Calculations on the band of the Ge-H stretch of GeH2 bonded to two Si (the higher in wavenumber of 2 such; one mode per cell) at the reacting site before the step H* + H* → H2(g) (with both atoms from the first of two neighbouring top atoms that aren't dimerised (SiH-H and GeH-H); each site atom also has an outer H) on H-terminated Si(001)-(2×1) (2.4 nm² per periodic cell) with r2SCAN+rVV10 yield a vibrational frequency in the harmonic approximation of 2122 cm^-1, an anharmonicity-corrected wavenumber (Morse model) of 2044 cm^-1 and a vibrational wavenumber in the harmonic approximation with hydrogen exchanged for deuterium of 1512 cm^-1.

Calculations on the band of the bend of OH bonded to Si (mixed with the Si-O stretch of OH bonded to Si; motion of the slab's own bonds; the higher in wavenumber of 2 such; one mode per cell) at the reacting site after the step O-HfCl3* + H2O → O-HfCl2(OH)* + HCl (earlier: HfCl4 binds at O-H and loses Cl as HCl) on α-cristobalite SiO2(101) with 4.9 single silanols per nm² (1.6 nm² cell) with rev-vdW-DF2 (remark: such values missed their lab check in r2SCAN+rVV10; the product may have lower forms) yield a vibrational frequency in the harmonic approximation of 978 cm^-1.